DFT results

Formula	Symmetry	Functional	Calculated band gap [eV]
Al2Si3O10H2	P1	DFT-HSE06	7.3